DFT results

We ran HSE on a vacancy–C defect pair (V_As–C_As) in GaAs (charge +1, spin 1/2, about Cs symmetry, nucleus: Ga with 4 As at 2.45 to 2.47 Å, 3.99 Å from the atom with the most spin) (remark: this charge is never the stable one; the isotropic part lacks core polarization) and found that its principal ⁶⁹Ga hyperfine value (smallest in size) is 42.6 MHz, its principal ⁶⁹Ga hyperfine value (middle in size) is 43.6 MHz and its principal ⁶⁹Ga hyperfine value (largest in size) is 55.1 MHz.
When a Li–As defect pair (Li_Ga–As_N) in GaN (charge +1, spin 1/2, about C1 symmetry, nucleus: Ga with 3 N at 1.91 to 1.94 Å and 1 As at 2.46 Å, 2.46 Å from the atom with the most spin) is calculated with HSE (remark: a lower, rearranged state exists; the isotropic part lacks core polarization), the principal ⁶⁹Ga hyperfine value (smallest in size) is 21.2 MHz, the principal ⁶⁹Ga hyperfine value (middle in size) is 21.4 MHz and the principal ⁶⁹Ga hyperfine value (largest in size) is 73.5 MHz.